Compound, System, Method, Result, observed
hafnium diselenide (HfSe2), "freestanding sheet, biaxial strain ε∥ = -0.8%", HSE06, ionization potential (IP) 5.85 eV, -
WC-type vanadium nitride, -, LDA, formation energy -1.69 eV atom⁻¹, VN (Fm-3m): formation enthalpy = -52 kcal/mol (298 K)